At the WC level, Mg₅ZnO₆ (space group R32, No. 155) (+1% biaxial strain parallel to (0001)) shows a strain energy per atom of 1.742 meV per atom and an average in-plane stress (tensile positive) of 2.375 GPa.
According to SCAN, Ti₂Si₃C₅ (space group P3m1, No. 156) (remark: doubtful: it includes the strain energy of another functional's geometry) has a ΔEf of -0.23 eV/atom.